* trigonal Cd3TeSe2 (No. 156): the study of doping limits (r²SCAN+rVV10, against HSE06's band edges) p-type pinning level E_pin − E_VBM -0.45 eV, E_CBM − E_pin for n-type doping -0.69 eV
* rhombohedral SnGeTe2 (No. 160): the study of doping limits (r²SCAN+rVV10, against HSE06's band edges) p-type pinning level E_pin − E_VBM -0.53 eV, E_CBM − E_pin for n-type doping 0.61 eV
* CsLa3P2Se2 (R-3m): the study of doping limits (r²SCAN, against HSE06's band edges) p-type pinning level E_pin − E_VBM 0.81 eV, E_CBM − E_pin for n-type doping -0.78 eV
* rhombohedral SrZrB2S6 (No. 148): the study of doping limits (r²SCAN, against HSE06's band edges) p-type pinning level E_pin − E_VBM 1.20 eV, E_CBM − E_pin for n-type doping 0.50 eV, higher of the two doping limits, each measured into the gap from its band edge 1.20 eV